{"compound": "MnCeLi2S4", "space_group": "Imma, no. 74", "method": "DFT (r2SCAN)", "conduction-band effective mass [m₀]": 22.00}
{"compound": "BaMo2O11Se2", "space_group": "Cmc2_1, no. 36", "method": "DFT (r2SCAN)", "conduction-band effective mass [m₀]": 3.60}
{"compound": "Cs6Cd2O5", "space_group": "Cm", "method": "r2SCAN+rVV10", "conduction-band effective mass [m₀]": 0.46}
{"compound": "C20H16N2", "space_group": "P2_1, no. 4", "method": "r2SCAN+rVV10", "conduction-band effective mass [m₀]": 3.70}
{"compound": "sodium orthoniobate (Na3NbO4)", "space_group": "C2/m, no. 12", "method": "DFT (r2SCAN)", "conduction-band effective mass [m₀]": 3.40}
{"compound": "CoLa6Cl10", "space_group": "P-1, no. 2", "method": "r2SCAN+rVV10", "conduction-band effective mass [m₀]": 16.00}
{"compound": "Be2NaCs3F8", "space_group": "P-3m1, no. 164", "method": "DFT (r2SCAN)", "conduction-band effective mass [m₀]": 0.50}
{"compound": "BaCuSe2O6", "space_group": "Pmn2_1, no. 31", "method": "DFT (r2SCAN)", "conduction-band effective mass [m₀]": 3.50}
{"compound": "NpK2S4", "space_group": "I4/mmm, no. 139", "method": "r2SCAN+rVV10", "conduction-band effective mass [m₀]": 5.20}
{"compound": "Mg2CdO2(SO4)", "space_group": "P-1", "method": "DFT (r2SCAN)", "conduction-band effective mass [m₀]": 0.49}
{"compound": "Rb3PtO2", "space_group": "Pnnm", "method": "r2SCAN+rVV10", "conduction-band effective mass [m₀]": 19.00}
{"compound": "TaSm3O7", "space_group": "C222_1, no. 20", "method": "DFT (r2SCAN)", "conduction-band effective mass [m₀]": 1.60}
{"compound": "CrP2O7", "space_group": "P2_1/c, no. 14", "method": "r2SCAN+U", "conduction-band effective mass [m₀]": 1.80}
{"compound": "AuRb4H3", "space_group": "Pmmm, no. 47", "method": "r2SCAN+rVV10", "conduction-band effective mass [m₀]": 0.42}
{"compound": "IrCoSb6", "space_group": "C2/m, no. 12", "method": "DFT (r2SCAN)", "conduction-band effective mass [m₀]": 0.15}
{"compound": "BiPbTlCl6", "space_group": "P-31c, no. 163", "method": "r2SCAN+rVV10", "conduction-band effective mass [m₀]": 0.73}